{"compound": "Br3 Hg1 Na1", "space_group": "Pnma", "method": "r²SCAN+rVV10", "density [g/cm^3]": 5.06, "decomposition energy (negative if stable) [meV/atom]": 49, "E_coh [eV atom⁻¹]": 2.26}
{"compound": "Sc3Mg2Pd3", "space_group": "P4/mmm", "method": "r2SCAN", "modulus of rigidity [GPa]": 28, "elastic modulus (E) [GPa]": 75}
{"compound": "D8m pentavanadium trisilicide", "method": "r2SCAN", "enthalpy of formation [eV atom⁻¹]": -0.62, "lab value": "formation enthalpy = -400 kJ/mol (298 K)"}
{"compound": "Co3 Ga1 Zr2", "space_group": "P6₃/mmc", "system": "compare: mixture", "method": "RPBE", "V_RPBE [Å3/atom]": 14.75, "energy of formation E_f at the RPBE level [eV atom⁻¹]": -0.400, "maximum local magnetic moment (RPBE) [μB]": 0.00}
{"compound": "Hg1 In4 Te3", "space_group": "P2/c", "method": "HSEsol", "V/N [Å3/atom]": 28.7}
{"compound": "Ge1 Nb4 Ni1", "space_group": "I422", "system": "(310) surface plane, treated as non-magnetic", "method": "r2SCAN", "vacuum work function [eV]": 4.05}
{"compound": "In1 S6 Sc3", "space_group": "R3", "method": "r2SCAN", "V/N [Å3/atom]": 21.5}
{"compound": "Sb1 Se7 Sn4", "space_group": "Cm", "method": "PBEsol", "calculated electronic band gap [eV]": 0.00}
{"compound": "Au3 Pd1", "space_group": "I4/mmm", "system": "(111) surface plane", "method": "r²SCAN+rVV10", "vacuum work function [eV]": 5.15}
{"compound": "monoclinic copper germanium sulfide", "system": "(131̄) surface plane", "method": "r2SCAN", "remark": "may be polar", "E_surf [J/m^2]": 0.47}
{"compound": "S1 Te3 Y3", "space_group": "I4₁32", "method": "r2SCAN", "density [g/cm^3]": 5.40, "decomposition energy (negative if stable) [meV/atom]": 59, "E_coh [eV atom⁻¹]": 4.97, "N(EF) [per eV per atom]": 0.40}
{"compound": "pyrochlore lanthanum zirconate", "method": "r2SCAN", "highest principal lattice thermal conductivity (LTC) at 300 K from an r2SCAN phonon BTE calculation [W/m·K]": 2.44}
{"compound": "Bi7 Nb1 O21 Ti4", "space_group": "C2", "method": "r²SCAN+rVV10", "density [g/cm^3]": 8.18, "decomposition energy (negative if stable) [meV/atom]": 0, "E_coh [eV atom⁻¹]": 5.47}
{"compound": "S6 Sc3 Tm2", "space_group": "C2/m", "method": "r2SCAN", "phonon-limited electrical resistivity at 300 K in the lowest-resistivity direction [μΩ·cm]": 23.78}
{"compound": "N8 Si5 Sr2", "space_group": "Pmn2₁", "method": "DD-r²SCANH with spin-orbit coupling", "Eg^dir − Eg (DD-r2SCANH) [eV]": 0.05}
{"compound": "Hf1 Ni2 Sb1", "space_group": "P6₃/mmc", "method": "the Boltzmann equation for a metal (on r²SCAN's electron-phonon coupling, with PBEsol's spin-orbit correction)", "conduction-electron mean free path at 300 K calculated with r2SCAN plus any correction for spin-orbit interaction [nm]": 4.3, "resistivity due to phonon scattering at 300 K, calculated with the r2SCAN functional and any correction for spin-orbit interaction [μΩ·cm]": 49.59, "ρ(300 K) for 8 nm × 8 nm wire (r2SCAN, SOC-corrected where applicable) [μΩ·cm]": 52.9, "r2SCAN Drude scattering time τ of electrons at 300 K, including any SOC correction [fs]": 8.9, "resistivity anisotropy ρ_max/ρ_min": 3.54, "phonon-limited electrical resistivity at 300 K in the lowest-resistivity direction [μΩ·cm]": 37.73}
{"compound": "La6 O12 W1", "space_group": "R3̄", "method": "r²SCAN+rVV10", "density [g/cm^3]": 6.66, "decomposition energy (negative if stable) [meV/atom]": -9, "E_coh [eV atom⁻¹]": 7.11}
{"compound": "AgCdAlTe3", "space_group": "I-42d", "system": "temperature: 600, bands: hse06, carriers: electrons, doping: 19", "method": "r²SCAN's bands fitted to HSE06's (with spin-orbit coupling)", "band-gap energy of the bands employed, from HSE06 with spin-orbit coupling (SOC) [eV]": 1.57}
{"compound": "rhombohedral BiAlO₃", "method": "PBEsol, with HSE06's band energies", "weighted electron mobility μ(m*_DOS/me)^(3/2) [cm²/Vs]": 73, "electron mobility μe in the [001] direction [cm²/Vs]": 61}
{"compound": "Ga1 N1 O1 Zn1", "space_group": "Pmc2₁", "method": "Boltzmann equation in r²SCAN", "fraction of the phonon thermal conductivity carried by interband tunneling at 300 K (r2SCAN BTE) [%]": 0.00, "anisotropy factor κ_lat(max)/κ_lat(min) at T = 300 K from the BTE with the r2SCAN meta-GGA": 1.34, "minimum principal component of κph(300 K) from the BTE at the r²SCAN level [W/m·K]": 32.28, "r2SCAN BTE mode-averaged phonon linewidth normalized by frequency at 300 K [%]": 0.90, "lattice thermal conductivity (κxx + κyy + κzz)/3 at 300 K in r2SCAN [W/m·K]": 38.2}
{"compound": "NaCl-type barium polonide", "method": "derived from AMSET without the carriers' screening of phonons (r²SCAN's bands fitted to HSE06's, with spin-orbit coupling), and from the phonons' Boltzmann equation (r²SCAN+rVV10)", "peak dimensionless figure of merit for electron carriers at 300 K with the calculated phonon thermal conductivity κph": 0.0292}
{"compound": "FeNi4", "space_group": "I4/m", "system": "(121) surface", "method": "r2SCAN", "E_surf [J/m^2]": 2.15}
{"compound": "ZnAs2", "space_group": "P21/c", "method": "DD-RSH-CAM with spin-orbit coupling", "calculated DD-RSH-CAM Eg(min. direct) − Eg(fundamental) [eV]": 0.00}
{"compound": "chalcopyrite copper aluminum disulfide", "method": "Boltzmann equation in r²SCAN", "fraction of the phonon thermal conductivity carried by interband tunneling at 300 K (r2SCAN BTE) [%]": 1.81, "anisotropy factor κ_lat(max)/κ_lat(min) at T = 300 K from the BTE with the r2SCAN meta-GGA": 1.03, "minimum principal component of κph(300 K) from the BTE at the r²SCAN level [W/m·K]": 6.90, "r2SCAN BTE mode-averaged phonon linewidth normalized by frequency at 300 K [%]": 2.39, "lattice thermal conductivity (κxx + κyy + κzz)/3 at 300 K in r2SCAN [W/m·K]": 7.1}
{"compound": "Ga1 Ir1 Sc2", "space_group": "Fm3̄m", "method": "r2SCAN", "magnetization M [μB/atom]": 0.00}
{"compound": "Ta2Ru", "space_group": "I4/mmm", "system": "(001) surface", "method": "PBEsol", "E_surf [J/m^2]": 2.76}
{"compound": "mitrofanovite Pt₃Te₄", "space_group": "R3̄m", "method": "the bands' velocities (r²SCAN, with PBEsol's spin-orbit correction)", "intraband plasma energy at the r2SCAN level [eV]": 3.76}
{"compound": "pyrite-type magnesium ditelluride", "method": "r2SCAN", "r2SCAN high-frequency relative permittivity": 8.76}
{"compound": "D022 VNi₃", "system": "(111) surface plane, treated as non-magnetic", "method": "r2SCAN", "vacuum work function [eV]": 4.61}
{"compound": "In1 Li1 Mg1", "space_group": "P3m1", "method": "r2SCAN", "middle principal plasma frequency normalised by the highest": 0.65, "solar-weighted absorptance of a planar surface [%]": 30, "visible light transmittance of a film 10 nm thick [%]": 11, "−ε′/ε″ (633 nm)": 0.00, "optical reflectance for 633 nm light [%]": 63, "polarization-dependent reflectance difference (633 nm) [points]": 13}
{"compound": "Mo1 O4 Sc1", "space_group": "P2/c", "method": "r2SCAN", "enthalpy of formation [eV atom⁻¹]": -2.81}
{"compound": "ordered Mg₀.₇₅Cd₀.₂₅Rh", "space_group": "R3̄m", "system": "(112̄3) surface plane", "method": "r2SCAN", "E_surf [J/m^2]": 1.76}